{"formula": "monoclinic zirconium(IV) oxide", "case": "Ag_{Zr}, charge -2, spin 1/2, about C1 symmetry, nucleus: Zr with 7 O at 1.99 to 2.28 Å, 3.71 Å from the atom with the most spin", "xc": "DFT-HSE06", "remark": "hardly checked against measurements for such a metal; the isotropic part is numerically unsure by about 3 MHz; the isotropic part lacks core polarization", "A(⁹¹Zr) principal value (smallest in magnitude) [MHz]": -7.92, "⁹¹Zr hyperfine interaction tensor eigenvalue of second-largest magnitude [MHz]": -8.65, "⁹¹Zr hyperfine interaction tensor eigenvalue of greatest magnitude [MHz]": -12.1}